Simulation summary

With MACE-MPA-0 (machine-learned potential), we obtain for TiNb2Ga3 (Cmmm) (on the lattice of TiV2Ga3) a Voigt–Reuss–Hill shear modulus of 84.91 GPa, a VRH-averaged elastic modulus E of 227.9 GPa, an isotropic Poisson ratio (VRH) of 0.342, a longitudinal acoustic velocity (polycrystalline average) of 6.496 km s⁻¹, a speed of sound (shear waves, polycrystal) of 3.182 km s⁻¹ and a θD from elastic constants of 435.2 K.

Calculations on Ca₂ZrPbO₆ (P2₁/c) with SevenNet-0 (machine-learned potential) yield a Voigt–Reuss–Hill shear modulus of 61.13 GPa, a VRH-averaged elastic modulus E of 157.7 GPa, a highest Gamma-point phonon wavenumber of the calculated cell of 654.5 cm-1, an isotropic Poisson ratio (VRH) of 0.290, a longitudinal acoustic velocity (polycrystalline average) of 5.999 km s⁻¹ and a speed of sound (shear waves, polycrystal) of 3.264 km s⁻¹.

Calculations on Cs2TlBr3 (Immm) with r2SCAN yield a Voigt–Reuss–Hill shear modulus of 5.70 GPa, a VRH-averaged elastic modulus E of 15.08 GPa, an isotropic Poisson ratio (VRH) of 0.322, a longitudinal acoustic velocity (polycrystalline average) of 2.224 km s⁻¹ and a speed of sound (shear waves, polycrystal) of 1.139 km s⁻¹.

Calculations on Ni₂In (C2/m) with MACE-MPA-0 (machine-learned potential) yield a Voigt–Reuss–Hill shear modulus of 30.82 GPa, a VRH-averaged elastic modulus E of 84.43 GPa, an isotropic Poisson ratio (VRH) of 0.369, a longitudinal acoustic velocity (polycrystalline average) of 4.049 km s⁻¹, a speed of sound (shear waves, polycrystal) of 1.842 km s⁻¹ and a θD from elastic constants of 255.6 K.